Computed values

We ran r2SCAN+rVV10 on single Sr atom on S-deficient freestanding monolayer 1H-MoS$_{2}$, one S atom removed from the top surface (saddle-point geometry for through-sheet diffusion) (remark: an electronic state is unsure) and found that its structural deformation energy of the sheet is 7.24 eV. We ran r2SCAN + T-matrix and Boltzmann transport on the point defect C$_{Ga}$ in alpha-gallia in R$\bar{3}$c (1E20 defects/cm3 of charge +1, C relaxes away from the ideal site, phonon scattering by carriers not included) (remark: this method missed its lab check on dopants that give free carriers) and found that its average phonon-defect scattering rate at 1.5 THz due to the mass difference only is 0.15 ns⁻¹, its average phonon-defect scattering rate at 2 THz due to the mass difference only is 0.47 ns⁻¹, its average phonon-defect scattering rate at 3 THz due to the mass difference only is 2.4 ns⁻¹, its average phonon-defect scattering rate at 4 THz due to the mass difference only is 11 ns⁻¹, its average phonon-defect scattering rate at 6 THz due to the mass difference only is 49 ns⁻¹ and its average phonon-defect scattering rate at 8 THz due to the mass difference only is 60 ns⁻¹. We ran a collision-limit estimate on ωB97M-V//PBE0-D3(BJ) with Lindemann falloff on the gas-phase reaction WOF4 → WOF3 + F (remark: not checked against measurements) and found that its log10 of the upper-bound first-order rate constant (s⁻¹) at 300 °C under 100 Pa of N$_{2}$ is -29.6. When cyclo[CCH(O)CH$_{2}$CH$_{2}$CCHCH$_{2}$CH$_{2}$]* + O* → cyclo[CCH(O)CH$_{2}$CH$_{2}$CCHCH$_{2}$CH]* + OH* on Rh(211) is calculated with r2SCAN+rVV10//rev-vdW-DF2 (remark: the same calculation in rev-vdW-DF2 missed its lab check; the slab's lower magnetic state isn't used), the activation barrier with respect to the separately adsorbed reactants is 1.66 eV. When Rh on Pd's site in free-standing monolayer PdSe2 (pentagonal) is calculated with r2SCAN+rVV10 (remark: a lower bound, as the guest's own compounds aren't counted; not checked against measurements), the E$_{f}$ (q = 0, Se-rich, μ_Rh = μ(fcc Rh)) is 0.25 eV and the E$_{f}$ (q = 0, Pd-rich, μ_Rh = μ(fcc Rh)) is 0.75 eV. When an Al$_{Si}$-O$_{i}$ pair in beta-trisilicon tetranitride in P6$_{3}$/m (charge 0, spin 1/2, about C1 symmetry, nucleus: Si with 4 N at 1.73 to 1.74 Å, 3.29 Å from the atom with the most spin) is calculated with DD-PBE0 on HSE06 geometries (remark: the isotropic part lacks core polarization), the isotropic ²⁹Si hyperfine parameter A$_{iso}$ is 15.0 MHz and the ²⁹Si dipolar hyperfine coupling T (A∥ = a$_{iso}$ + 2T) is -0.52 MHz. We ran r2SCAN ΔSCF on an O atom (of a hydroxyl; neighbours Zn at 2.07 Å (which has 4 O), In at 2.22 Å (6 O), In at 2.29 Å (6 O); H at 0.975 Å; 0.97 Å from the defect) at interstitial H (charge -1; as a hydroxyl; nearest metals Zn at 2.3 Å, Zn at 2.5 Å, In at 2.6 Å, In at 2.6 Å and Ga at 3.0 Å) in a-InGaZnO$_{4}$ cooled at a rate of 3 × 10¹² K/s (remark: a learned potential made the glass; it may ionize in a larger cell; metals trap two of the electrons, and in HSE06 such forms are almost never as stable as charge +1; without the cell's charged background, about 0.2 eV higher per unit of positive charge) and found that its O 1s core-level binding energy shift relative to the O average in the defect-free film is 1.93 eV. We ran PBEsol on rescaled r2SCAN geometries on a free-standing 1 nm diameter [110] nanowire of CoSi in P213 (46 atoms per repeat, as Co23Si23) (remark: another spin state competes) and found that its largest local magnetic moment on any atom is 1.18 μB, its minimum local magnetic moment (negative if antiparallel to the largest) is -0.21 μB and its net total of the atom-resolved magnetic moments (46-atom cell) is 4.19 μB. When a single gas-phase pair of neutral Ni and In atoms (lowest electronic state found, head-on collision, vs. center-of-mass energy) is calculated with scalar-relativistic r2SCAN (remark: not checked against measurements), the classical turning point at 1 eV is 1.857 Å, the classical turning point at 3 eV is 1.748 Å, the classical turning point at 10 eV is 1.565 Å, the classical turning point at 30 eV is 1.351 Å, the classical turning point at 100 eV is 1.093 Å and the classical turning point at 300 eV is 0.851 Å. We ran DFT-r2SCAN on an isolated [001] wire in vacuum, 1.03 nm in diameter, of tetragonal tungsten silicide in I4/mmm (periodic W$_{16}$Si$_{32}$ cell of 48 atoms, current parallel to the wire, at 300 K) (remark: not checked against measurements) and found that its ballistic conductance at E − E$_{F}$ = -0.2 eV is 10.3 G₀, its ballistic conductance at E − E$_{F}$ = -0.1 eV is 8.06 G₀, its ballistic conductance at E − E$_{F}$ = +0.1 eV is 5.21 G₀ and its ballistic conductance at E − E$_{F}$ = +0.2 eV is 5.94 G₀. When Al on Si's site next to C on Si's site in alpha-quartz SiO2 in P3221 (charge +1, spin 1, about C1 symmetry, nucleus: O with 1 Si at 1.66 Å, with the most spin) is calculated with DFT-HSE06, the p-orbital spin population in the atom's PAW sphere is 0.720 electrons. We ran TASK on C on O's site with added H near the interface of amorphous SiO2 on amorphous InGaZnO4 (model 2) (1.7 Å into the amorphous SiO2 from interface 1) (remark: one site in one model; the passivant doesn't stay bonded at the defect; includes a wider rearrangement of the stack; the same calculation in HSE06 missed its lab check) and found that its (+3/+1) charge transition level above the VBM of amorphous InGaZnO$_{4}$ is 0.15 eV.